## chalcopyrite ZnSnP2 (space group I-42d)
phonons at Γ and the response to a field (r²SCAN) results
static dielectric constant used in AMSET: 12.8
effective phonon energy for polar optical scattering: 42 meV

## Cu2InS3 (space group Fdd2)
Boltzmann equation in r²SCAN+rVV10 results
off-diagonal share of the lattice thermal conductivity at 300 K from r2SCAN Boltzmann transport: 2.79 %
mean relative phonon linewidth at 300 K (BTE, r2SCAN): 1.11 %

## Gd3FeO6 (space group Cmc21)
DFT (r2SCAN) results
formation energy per atom: -3.2 eV atom⁻¹

## orthorhombic Bi2O3 (space group Pccn)
r²SCAN with the gap of HSE06, with independent particles results
film k at 532 nm: 0.00
real part of the film's complex refractive index at 532 nm: 2.28

## rhombohedral Al6Ti7(10-11) slab (space group R-3m)
DFT (r2SCAN) results
E_surf: 1.7 J/m2

## orthorhombic IrMn5 (space group Cmmm)
DFT (r2SCAN) results
calculated density: 9.20 g/cc
energy relative to competing phases: 12 meV atom⁻¹
E_coh per atom: 4.11 eV atom⁻¹
density of states at the Fermi energy: 0.40 per eV per atom

## rhombohedral AsInSeZn (space group R3m)
TASK results
theoretical energy difference ΔEg between the smallest direct and fundamental band gaps in TASK: 0.00 eV

## ilmenite-type ZnTiO3 (space group R-3), (0001) surface
r²SCAN+rVV10 results
E_surf: 0.9 J/m2

## monoclinic HfI2S2 (space group C2/m)
r²SCAN+D4 results
bulk modulus B: 16 GPa

## monoclinic GeS3Sn (space group P2_1/c)
r²SCAN+rVV10 results
bulk modulus B: 19 GPa

## orthorhombic B4CoSc (space group Pbam)
DFT (r2SCAN) results
bulk modulus B: 235 GPa

## CaRuRhSi2 (space group I-4m2)
DFT (r2SCAN) results
formation energy per atom: -0.9 eV atom⁻¹